DFT results

[MACE-MPA-0 (machine-learned potential)] ordered Hf0.25Zr0.25Ti0.5N (No. 47): enthalpy of formation = -1.73 eV/atom
[rev-vdW-DF2] Sn4S4Se3Te (Pm): enthalpy of formation = -0.38 eV/atom
[r²SCAN+rVV10] Hf2TiO6 (No. 164) (remark: doubtful: it includes the strain energy of another functional's geometry): enthalpy of formation = -3.64 eV/atom
[DFT (PBE)] paraelectric hexagonal YMnO3 (P63/mmc): enthalpy of formation = -2.66 eV/atom
[SCAN] half-Heusler yttrium palladium bismuthide: enthalpy of formation = -1.13 eV/atom
[rev-vdW-DF2] Cd3HgTe4 (R3m): enthalpy of formation = -0.30 eV/atom
[DFT (PBE)] Hf5GaSn3 (No. 193) (remark: doubtful: it includes the strain energy of another functional's geometry): enthalpy of formation = -0.46 eV/atom
[LAK] enargite-type copper thiophosphate (remark: doubtful: it includes the strain energy of another functional's geometry): enthalpy of formation = -0.43 eV/atom
[WC] NaLiS2 (P63/mmc): enthalpy of formation = -0.98 eV/atom
[r²SCAN+D3(BJ)] 3C-silicon carbide (No. 216): enthalpy of formation = -0.38 eV/atom [measured: formation enthalpy = -65.3 kJ/mol, or -0.338 eV/atom (cubic, beta, 298.15 K)]
[DFT (PBEsol)] Nb2CoNiSi2 (No. 166): enthalpy of formation = -0.19 eV/atom
[PBE+D3(BJ)] ordered CsAuBr2.5Cl0.5 (No. 42) (remark: doubtful: it includes the strain energy of another functional's geometry): enthalpy of formation = -1.16 eV/atom